We ran r²SCAN+rVV10 with HSE06 band edges on LiBr(110)/Y₂O₃(110) and found that its valence band offset Ev(film) − Ev(substrate) is 1.56 eV and its conduction band offset Ec(film) − Ec(substrate) is 2.01 eV. We ran r²SCAN+rVV10 with HSE06 band edges on cubic C(100)/CaMg₂N₂(10-11), lattice match 3 and found that its valence band offset Ev(film) − Ev(substrate) is -0.771 eV and its conduction band offset Ec(film) − Ec(substrate) is 1.23 eV. We ran r2SCAN on Sc₂Ti₂Cu₂O [I4/mmm] and found that its E_f is -1.00 eV/atom. We ran r²SCAN+rVV10 with HSE06 band edges on Ba₂ZrO₄(110)/trigonal SiO₂(10-10) and found that its valence band offset Ev(film) − Ev(substrate) is 1.10 eV and its conduction band offset Ec(film) − Ec(substrate) is -2.15 eV.